Calculated properties

compound, symmetry, case, functional, remark, result
SrSnS2, No. 11, -, PBEsol, -, lattice constant a 4.202 Å; lattice constant b 4.143 Å; lattice constant c 11.77 Å; density 4.385 g/cm³; mean distance to the nearest neighbour 2.831 Å; β of the conventional cell 90.63 °
Al5P3Sb2, No. 44, "(1 0 0) surface plane, 8.1 Å film", r2SCAN+rVV10, -, electron affinity 4.20 eV
CdZn4S2Se3, No. 44, -, PBEsol, -, bulk modulus 67 GPa
BaIr2O6, No. 162, "neutral iridium vacancy, 27-atom cell, from the pure elements", PBEsol, -, formation energy 3.69 eV
HfAg4Zn5, No. 123, "(1 1 0) surface plane, 4.3 Å film", PBEsol, doubtful, density of states within about 0.2 eV of the Fermi level 0.448 states/eV per atom
Mg2ZrRh, No. 216, "substitutional cadmium on the magnesium site (next to 4 Mg and 4 Zr), 1 in 16", MS-PBEl, -, density of states within about 0.4 eV of the Fermi level 0.804 states/eV per atom
Sc2SbSe, No. 187, "(11-20) surface plane, 9.8 Å film", mBEEF, -, density of states within about 0.2 eV of the Fermi level 0.471 states/eV per atom
TaNbN2, No. 187, -, PBEsol, -, density of states within about 0.2 eV of the Fermi level 0.084 states/eV per atom; shear modulus (Hill average) 242.9 GPa; Young's modulus (Hill average) 592.4 GPa; elastic constant C11 639.2 GPa; elastic constant C12 220.5 GPa; elastic constant C13 154.2 GPa